Calculated properties

Compound; Symmetry; experimental value; Method; Density ρ [g/cm³]; ΔE vs. competing phases [meV per atom]; Atomization energy per atom [eV per atom]
SeO2 (selenium dioxide); No. 64; SeO2 (selenolite, P42/mbc): density = 4.16 g/cm³ (calculated from X-ray cell); r²SCAN+rVV10; 3.77; 34; 3.52